DFT results

Mo(110)-(2×1)-O (0.5 ML, threefold hollow sites), reaction [C6H6N]* + HfCl4 → Cl* + [C6H6N]HfCl3* at a full inhibitor layer of aniline (bound by aniline → C6H6N* + ½ H2; 3.9 per nm²), at a gas pressure of 10 Pa, in a 1.82 nm² simulation cell / transition-state theory on optB88-vdW//r2SCAN+rVV10 (remark: not checked against measurements; from a constrained structure, not a true saddle; the top may be a constrained point on the way into the layer; with estimated vibrations) / log10 of the net turnover frequency in s⁻¹ at 150 °C, neglecting competing reactions -9.8 / log10 of the net turnover frequency in s⁻¹ at 250 °C, neglecting competing reactions -8.4 / log10 of the net turnover frequency in s⁻¹ at 350 °C, neglecting competing reactions -9.0
clean (100)-oriented TiN surface, reaction GaMe3 → GaMe2* + Me* (GaMe3 = trimethylgallium) at a full inhibitor layer of aniline (bound by aniline → C6H6N* + ½ H2; 4.5 per nm²), less one molecule per cell,, at a gas pressure of 10 Pa, in a 1.78 nm² simulation cell / transition-state theory on optB88-vdW//r2SCAN+rVV10 (remark: not checked against measurements; from a constrained structure, not a true saddle; with estimated vibrations) / Arrhenius activation energy at 250 °C, relative to the adsorbed state 0.63 eV / common logarithm of the forward reaction rate coefficient (per second, from the adsorbed state) at 250 °C 4.5 / base-10 logarithm of the reverse rate coefficient in s⁻¹ at 250 °C 12.0 / log10 of the forward turnover frequency in s⁻¹ at 250 °C, neglecting the reverse reaction 0.4
clean copper (110) surface, HfCl4 adsorbed on a full inhibitor layer of aniline (bound by aniline → C6H6N* + ½ H2; 3.7 per nm²), less one molecule per cell,, lateral cell area: 1.08 nm² / r2SCAN+rVV10 (remark: not checked against measurements) / molecular adsorption energy, E(surface + molecule) − E(surface) − E(molecule) -2.65 eV
clean tungsten (110) surface, reaction C8H20NSi* → CH2* + C7H18NSi* at a full inhibitor layer of butyl(dimethylamino)dimethylsilane (bound by SiMe2(nBu)(NMe2) → SiC8H20N* + ½ H2; 2.0 per nm²), lateral cell area: 1.48 nm² / optB88-vdW//r2SCAN+rVV10 (remark: r2SCAN+rVV10 missed its lab check on layers' densities and losses) / activation energy barrier 0.23 eV